Simulation summary

## orthorhombic ordered Ba₀.₅Sr₀.₅PbO₃ in Pmma, Pmma-type order, 67% pairs of dissimilar atoms
r²SCAN results
electron band mass: 0.45 m₀

## monoclinic lithium silver fluoride (LiAgF₂) in Cm, under uniaxial strain of -1.6% in the [100] direction
AM05 results
electron band mass: 0.75 m₀

## TiOF2 in P4/mmm, at 6 GPa
GGA-PBEsol results
remark: doubtful
electron band mass: 1.20 m₀

## maricite-type NaMnPO₄, biaxially strained by -0.5% in the (100) plane
GGA-PBEsol results
remark: not the ground state
electron band mass: 1.18 m₀

## monoclinic ordered GeS₀.₂₅Te₀.₂₅Se₀.₅ in Pm, -1.5% (001) biaxial strain, out-of-plane dimension fixed
rVV10 results
electron band mass: 0.25 m₀

## tetragonal ordered Ge₀.₂₅Si₀.₇₅O₂ in P4̄m2
GGA-PBE results
electron band mass: 0.58 m₀

## WMoSe4 in P-6m2
GLLB-SC results
electron band mass: 0.55 m₀

## trigonal potassium platinum carbide (K₂PtC₂) in P3̄m1
GGA-PBE results
electron band mass: 0.26 m₀

## hexagonal scandium thallium sulfide (ScTlS₂) in P6₃/mmc
GLLB-SC results
electron band mass: 1.11 m₀

## trigonal ordered AlSe₀.₇₅S₀.₂₅ in P3m1, fixed Ga₄Se₃S cell
PBE+D3(BJ) results
electron band mass: 0.44 m₀

## tetragonal MgGe₂O₃ in P4mm
rev-vdW-DF2 results
electron band mass: 0.52 m₀

## orthorhombic ordered Sn₀.₅Si₀.₅O₂ in Pmma, fixed GeSiO₄ cell
GGA-PBE results
electron band mass: 0.61 m₀

## CuAu-I Al₀.₅In₀.₅As, under uniaxial strain of +1.6% in the [110] direction
GGA-PBEsol results
electron band mass: 0.05 m₀

## tetragonal cesium indium titanium oxide (CsInTi₂O₆) in I4̄2m, at 4 GPa
PW91 results
electron band mass: 0.43 m₀

## MgLa2O4 in I4/mmm, +2.4% uniaxial strain along [110]
GGA-PBE results
electron band mass: 0.58 m₀

## zinc-blende CdS in F-43m, +1.5% biaxial strain in the (111) plane
DFT-LDA results
electron band mass: 0.08 m₀
measured: unstrained CdS (phase not stated): electron mass = 0.2 m_e (isotropic)

## trigonal In₃Al₃PAs₅ in P3m1
r²SCAN results
electron band mass: 0.10 m₀

## monoclinic Li₆NbAsO₈ in P2
vdW-DF-C09 results
electron band mass: 1.31 m₀

## cubic CaTi₂GeO₆ in Fm3̄m, fixed CaTi₂SnO₆ cell
GGA-PBEsol results
electron band mass: 0.58 m₀

## MgZnGe2O6 in R3
GGA-PBE results
electron band mass: 0.27 m₀

## cubic HAlO₂ in Pa3̄, under uniaxial strain of +2.4% in the [001] direction
DFT-LDA results
electron band mass: 0.37 m₀

## trigonal Li₂ZrF₆
GGA-PBEsol results
remark: doubtful
electron band mass: 4.77 m₀

## rhombohedral AuSbSSe in R3m, at 3 GPa
GGA-PBEsol results
electron band mass: 0.24 m₀

## monoclinic YScSi₂O₇ in C2
DFT-LDA results
electron band mass: 1.75 m₀